Calculations on AgVI3 (C2/m) with r2SCAN+U+rVV10 yield a calculated density of 5.33 g cm⁻³ and a ΔE vs. competing phases of 37 meV per atom.